{"compound": "Ru", "space_group": "P6₃/mmc, #194", "system": "self-supporting film (orientation (101̄0), thickness 0.7 nm), 6 atomic layers thick, both surfaces Ru-terminated and cut 0.78 Å above the subsurface layer, ordered H overlayer of 8.7 atoms nm⁻² on top, T = 300 K, current in the [12̄10] direction", "method": "PBEsol on rescaled r2SCAN geometries", "remark": "not checked against measurements; functionals differ widely on its moments", "width-normalized ballistic conductance [G₀/nm]": 14.1, "ballistic Landauer conductance per cross-sectional area G/A [×10¹⁵ S/m²]": 1.57, "ballistic conductance per area normalized to the bulk value": 1.07, "(σ/τ)/(σ/τ)_bulk at equal constant τ": 0.713, "ballistic conductance relative to the clean film along the same crystal direction": 0.833}
{"compound": "anatase TiO₂", "space_group": "I4₁/amd, #141", "system": "Ni replacing Ti (Ni_Ti)", "method": "r2SCAN with HSE06 band edges", "remark": "less sure for a partly filled d or f shell; the host's gap is unsure; this method missed its lab check", "(−/2−) CTL above the VBM [eV]": 1.93, "(−/2−) CTL below the CBM [eV]": 1.70}
{"compound": "gas-phase reaction Si(OCH3)3(CH2CH2CH3) + Si(O)(OSiH3)3 → Si(OCH3)3(CH2CHCH3) + Si(OH)(OSiH3)3", "system": "second reactant: a molecular model of a non-bridging oxygen, which is an Si-O radical; surface modeled: silica", "method": "ωB97X-D3(BJ)", "entropy of reaction at 298 K and 1 bar [J/(mol K)]": 5.3, "zero-point vibrational energy contribution to the heat of reaction [kJ/mol]": -8.3}
{"compound": "bare RuAl (110) substrate", "system": "surface Ru atom (bonded to 6 Al and 4 Ru, and to N and Hf of the adsorbate; 0.2 Å above the adsorbate-free surface's top heavy atom) beside intact adsorbed HfCp(NMe2)3, coverage 1.00 × 10¹⁴ cm⁻²", "method": "PBEsol ΔSCF on r2SCAN+rVV10 geometries", "remark": "its lab check passed, but had no case like this; partly dissociated, with a bond stretched by over 18%; its calibration, in a metal, may not carry over; at best metastable, as a reacted form is lower", "Ru 3d5/2 BE (vs. E_F, one-point calibration to experiment) [eV]": 278.96}
{"compound": "adsorbed CH on the Al/Sc-terminated (111) surface of Al₃Sc", "system": "simulation cell of 1.16 nm² in the surface plane", "method": "rev-vdW-DF2", "Φ at 0.9 adsorbates per nm² [eV]": 4.45, "average Bader charge per adsorbate at a coverage of 0.9 nm⁻² [e]": -1.81, "Φ at 3.4 adsorbates per nm² [eV]": 3.91, "average Bader charge per adsorbate at a coverage of 3.4 nm⁻² [e]": -2.20}
{"compound": "gaseous TiCl4(NCMe)", "system": "NCMe: acetonitrile", "method": "PBE0-D3(BJ)", "dipole moment [D]": 8.23, "HOMO eigenvalue [eV]": -8.47, "calculated HOMO–LUMO gap [eV]": 5.31, "zero point energy [kJ/mol]": 138.7, "standard molar entropy at 298 K [J/(mol K)]": 457, "harmonic wavenumber of the strongest infrared band [cm⁻¹]": 474}
{"compound": "amorphous HfO₂ surface with an OH density of 6.7 nm⁻²", "system": "reaction O-H* + MoO2Cl2 → O-MoO2Cl* + HCl at a full inhibitor layer of 3-hexyne (bound by hexyne + H* → C6H11*; 2.5 per nm²), lateral cell area: 1.19 nm²", "method": "rev-vdW-DF2//r2SCAN+rVV10", "remark": "not checked against measurements; one patch of a glass that a learned potential made", "overall reaction energy, separated reactants to separated products [eV]": 0.46}
{"compound": "Σ43 (761)[-111] symmetric tilt grain boundary in diamond-cubic Si", "method": "r²SCAN", "remark": "from thin grains and few k-points, so it can be tenths of an eV off; may depend on the cell's size", "highest occupied eigenvalue relative to the bulk VBM [eV]": -0.01, "lowest unoccupied level relative to the bulk conduction band minimum [eV]": 0.10}
{"compound": "indium gallium zinc oxide (InGaZnO₄)", "space_group": "P2/m, #10", "system": "In on the Zn site (In_Zn), cations ordered, energetically most favourable configuration at each charge", "method": "HSE", "remark": "not checked against measurements", "E_f(strained) − E_f(unstrained) for q = +1 at E_F = E_VBM, hydrostatic ΔV/V_0 = -1.5% [meV]": 144, "E_f(strained) − E_f(unstrained) for q = +1 at E_F = E_VBM, hydrostatic ΔV/V_0 = +1.5% [meV]": -138, "change in defect formation energy at -2% biaxial strain in the (001) plane for charge state +1, with the Fermi level at the VBM [meV]": -29, "change in defect formation energy at +2% biaxial strain in the (001) plane for charge state +1, with the Fermi level at the VBM [meV]": 42, "change in defect formation energy at -1% strain under uniaxial stress along [100], charge state +1, Fermi level at the VBM [meV]": 8, "change in defect formation energy at +1% strain under uniaxial stress along [100], charge state +1, Fermi level at the VBM [meV]": -8}
{"compound": "interstitial Si in amorphous TaN", "system": "initially placed in the largest voids and relaxed, averaged over sites", "method": "RPBE on r2SCAN geometries", "remark": "not checked against measurements; a learned potential made the glass; the glass settled further at some sites", "heat of solution relative to bulk Si [eV]": 0.68}
{"compound": "clean GaAs(001) beta2(2x4)", "system": "neutral Si atom on Ga's site, 2.55 nm² slab cell", "method": "r2SCAN+rVV10", "remark": "this method missed its lab check; the reference has a trapped carrier, so it depends on that one's depth", "segregation energy from the sixth atomic layer to the second atomic layer (a fourfold site) (negative if favourable) [eV]": -0.29, "segregation energy from the sixth atomic layer to the second atomic layer (a threefold site) (negative if favourable) [eV]": -0.14}
{"compound": "the gas-phase dissociative electron attachment e⁻ + Mg(SMe)2 → Mg(SMe) + SMe⁻", "method": "PBE0-D3(BJ)//ωB97X-D3(BJ)", "remark": "not checked against measurements", "reaction threshold energy from thermochemistry at 0 K [eV]": 1.35}